Within r2SCAN+rVV10, Al4Si4Te3Se in Pm, No. 6 is found to have a bulk elastic modulus of 34 GPa.
Ba8La in I4/mmm was studied in MACE-MPA-0 (machine-learned potential), where its bulk elastic modulus equals 12 GPa.